one Sc atom on free-standing monolayer 1T-HfS2 with one S vacancy in the upper face, where it lands from below | r2SCAN+rVV10 | Bader charge of Sc: 1.52 e | shortest Sc-S distance: 2.40 Å | shortest Sc-Hf distance: 3.17 Å
tungsten mononitride (WN) [Pm-3m], Sc<sub>i</sub> diffusion | DFT (r2SCAN) (remark: a structure wasn't relaxed in its final electronic state) | Bader charge of Sc (in the lowest state): 1.73 e | magnetic moment of Sc (in the lowest state): 0 μB | relaxation volume (in the lowest state): 9.5 Å³ | shortest Sc-N distance (in the lowest state): 2.10 Å
4H-carborundum [P6<sub>3</sub>mc], Sc-H pair (Sc<sub>Si</sub>–H<sub>i</sub>), 4H polytype, charge -2, on the Si site with 4 C at 1.88 to 1.89 Å, atom: Sc with 1 H at 1.84 Å and 4 C at 2.12 to 2.16 Å, part of the defect | DFT (r2SCAN) | Bader charge of Sc (ground state): 1.70 e
one Sc atom on free-standing monolayer h-BN with a 21.8° tilt boundary of pentagons and heptagons, with N-N bonds, where it lands from above | r2SCAN+rVV10 | Bader charge of Sc: 0.55 e | Hirshfeld moment of Sc: 2.12 μB | net spin moment: 3 μB | shortest Sc-N distance: 2.52 Å | shortest Sc-B distance: 2.54 Å
titanium disilicide (TiSi<sub>2</sub>) [Fddd], Sc diffusion by exchange with a vacancy, substituting for Ti, as a complex with a vacant Ti site, axes ordered a < b < c | DFT (r2SCAN) | Bader charge of Sc (in the lowest state): 1.39 e | magnetic moment of Sc (in the lowest state): 0 μB | relaxation volume (in the lowest state): 3.6 Å³ | shortest Sc-Si distance (in the lowest state): 2.60 Å | shortest Sc-Ti distance (in the lowest state): 3.17 Å
C-type scandium sesquioxide, vacancy-H pair (V<sub>O</sub>–H<sub>i</sub>), q = +1 | DFT (r2SCAN) (remark: the H fills the vacancy) | Bader charge of Sc (mean over 4 atoms 2.2 Å from the defect's centre): 2.04 e | Bader charge of O (one atom 2.6 Å from the defect's centre): -1.39 e | Bader charge of O (mean over 3 atoms 2.7 Å from the defect's centre): -1.39 e | Bader charge of O (one atom 2.8 Å from the defect's centre): -1.39 e | Bader charge of O (mean over 4 atoms 3.2 Å from the defect's centre): -1.38 e | Bader charge of O (mean over 2 atoms 3.4 Å from the defect's centre): -1.38 e
ruthenium monosilicide (RuSi) [Pm-3m], Sc substitutional on Si (Sc<sub>Si</sub>) | DFT (r2SCAN) | Bader charge of Sc: 1.47 e | magnetic moment of Sc: 0 μB | relaxation volume: 5.3 Å³ | shortest Sc-Ru distance: 2.61 Å | shortest Sc-Si distance: 2.90 Å